| Crystal | Case | Functional | Remark | Result |
|---|---|---|---|---|
| Al2O3 in the amorphous state | reaction Al-O + HBr → Al-Br + H-O of one molecule with one Al-O bond, single reaction site chosen for low E_product, 1.72 Å bond, first shell of attacked Al: 4 O, of leaving O: 3 Al, θ at O = 127° and 148° relative to the bond | rev-vdW-DF2 on r2SCAN+rVV10 geometries | the same calculation in r2SCAN+rVV10 missed its lab check on reaction energies; a learned potential made the glass; other bonds change too; the search is unsure in glasses with a metal; the molecule falls apart with no barrier; the attacked bond doesn't fully break | overall reaction energy from the free gas molecule and guest-free glass to the product (negative if downhill) 0.08 eV |
| the reaction Mo((CH3)3CN)2(N(CH3)2)2(NH2)* → Mo((CH3)3CN)2(N(CH3)2)2* + NH2* on Mo/N-terminated β-Mo2N(001) | - | optB88-vdW//rev-vdW-DF2 | this method puts whole depositions too far uphill | ΔE_r (each adsorbed species calculated separately) -1.20 eV |
| breakdown of adsorbed Al(CH3CH(CH2)CH3)2Cl into surface-bound Al(CH3CH(CH2)CH3)Cl and CH3CH(CH2)CH3 fragments on the aluminum-terminated (110) face of Al3Ta | - | optB88-vdW//rev-vdW-DF2 | this method puts whole depositions too far uphill; a pose with a barely broken bond is lower | ΔE_r (each adsorbed species calculated separately) 0.13 eV |
| the reaction CoF* → Co* + F* on Co(0001) | - | optB88-vdW//rev-vdW-DF2 | this method puts whole depositions too far uphill | ΔE_r (each adsorbed species calculated separately) 0.30 eV |
| a-SiC:H (42 at.% H, Si40C44H60) | reaction Si-C + H2O → Si-OH + H-C of one molecule with one Si-C bond, avg. over 3 typical bond sites | rev-vdW-DF2 on r2SCAN+rVV10 geometries | the same calculation in r2SCAN+rVV10 missed its lab check on reaction energies; the glass is a bond-switching model | overall reaction energy from the free gas molecule and guest-free glass to the product (negative if downhill) 0.72 eV |
| bare (110) face of molybdenum | reaction C6H6N* + H2 → aniline + H* at a full inhibitor layer of aniline (bound by aniline → C6H6N* + ½ H2; 2.6 per nm²), 1.54 nm² of surface per supercell | rev-vdW-DF2//r2SCAN+rVV10 | r2SCAN+rVV10 missed its lab check on layers' densities and losses | reaction energy from the separated reactants to the adsorbed products -0.11 eV; ΔE_rxn (separated reactants → separated products) 2.20 eV; reaction energy from the separated reactants to the separated products, with the surface annealed 1.83 eV; energy cost of desorbing the volatile by-product 2.31 eV |
| dissociation step *CHCHCCHC → *CHCCHC + *CH on the (111) facet of Ni | - | RPBE//rev-vdW-DF2 | not checked against measurements | ΔE_r (each adsorbed species calculated separately) 0.21 eV |
| hydroxylated anatase TiO2(001) with 4.7 μ1-OH per nm² | etch step *Ti + *OH + HF(g) + H2O(g) → *Ti-F + H2O(g) + H2O(g) (HF turning OH into H2O, with H2O as the proton's relay), periodic surface cell, 1.28 nm² in area | ωB97M-V//r2SCAN+rVV10 | not checked against measurements; other bonds change too | ΔE_rxn (separated reactants → separated products) -0.43 eV; final-state energy before desorption, relative to the separated reactants -1.26 eV; ΔE_des for both gaseous products 0.83 eV |